{"compound": "Fm-3m Na2S(111)/R-3c Al2O3(0001) junction", "method": "r2SCAN+rVV10", "work of separation (WoS) [J m-2]": 2.03, "minimum interfacial distance [angstrom]": 2.30, "interface dipole potential [eV]": -2.49}
{"compound": "Fm-3m Al(100)/Fm-3m BaSe(100) junction, coincidence cell 2", "method": "r2SCAN+rVV10", "minimum interfacial distance [angstrom]": 2.89, "interface dipole potential [eV]": 1.63}
{"compound": "interface between Ta(110) and orthorhombic perovskite-structured CaTiO3(100)", "method": "r2SCAN+rVV10 with HSE06 band edges", "n-SBH [eV]": 0.0157}
{"compound": "Fm-3m Ag(111) on R-3m Sr3P2O8(0001)", "method": "r2SCAN+rVV10", "minimum interfacial distance [angstrom]": 3.00, "interface dipole potential [eV]": 1.46}
{"compound": "scandium titanium nitride ScTi9N9", "space_group": "P-1, #2", "method": "r2SCAN", "remark": "the crystal is unstable", "reaction exothermicity with solid nickel [eV per Ni atom]": 0.41}
{"compound": "R-3m CdCN2(01-12)/P21/c TaON(100) junction", "method": "r2SCAN+rVV10", "work of separation (WoS) [J m-2]": 1.15, "minimum interfacial distance [angstrom]": 2.21, "interface dipole potential [eV]": -0.921}
{"compound": "SiTe", "space_group": "R3m, #160", "method": "r2SCAN+rVV10", "ΔE_f [eV/atom]": 0.23}
{"compound": "Fm-3m CaTe(100) deposited on P63mc AlN(10-10)", "method": "r2SCAN+rVV10 with HSE06 band edges", "valence band step from AlN to CaTe [eV]": 1.85, "conduction band step from AlN to CaTe [eV]": -1.77}
{"compound": "P4/nmm BiOI(001)/Cmc21 SrBi2Ta2O9(100) junction", "method": "r2SCAN+rVV10", "work of separation (WoS) [J m-2]": 0.259, "minimum interfacial distance [angstrom]": 3.34, "interface dipole potential [eV]": -0.457}
{"compound": "P-3m1 TiSe2(0001) on C2/m BaBiO3(001)", "method": "r2SCAN+rVV10 with HSE06 band edges", "remark": "this method failed a lab check: a barrier's change between two metals on one substrate", "n-SBH [eV]": 0.140, "p-SBH [eV]": 0.448}
{"compound": "Cd(0001) contact to single-layer PdSe2", "method": "r2SCAN+rVV10 with HSE06 band edges", "remark": "this method failed a lab check: a barrier's change between two contacts, against spectra", "n-SBH [eV]": 0.593, "p-SBH [eV]": 1.65}
{"compound": "F-43m InAs(110) deposited on Pm-3m SrZrO3(110)", "method": "r2SCAN+rVV10 with HSE06 band edges", "valence band step from SrZrO3 to InAs [eV]": 3.05, "conduction band step from SrZrO3 to InAs [eV]": -1.51}
{"compound": "SnSbTe3", "space_group": "P21/m, #11", "method": "r2SCAN", "remark": "the crystal is unstable", "energy released on reaction with solid magnesium [eV per Mg atom]": 2.29}
{"compound": "Ti3SnC2 MAX phase", "space_group": "P63/mmc", "method": "r2SCAN", "ρ_calc [g/cm³]": 5.97, "energy relative to competing phases [meV atom⁻¹]": -16, "cohesive energy (E_coh) [eV/atom]": 6.32, "N(E_F) [per eV per atom]": 0.33, "experiment": "density 5.95 g/cm³ (theoretical density from lattice parameters)"}
{"compound": "Y3Cu4Si4", "space_group": "Immm", "system": "(114) surface", "method": "r2SCAN", "γ_surf [J m-2]": 1.51}
{"compound": "Fm-3m Ag(111)/Pm-3m TlCl(110) junction", "method": "r2SCAN+rVV10", "minimum interfacial distance [angstrom]": 2.70, "interface dipole potential [eV]": 0.485}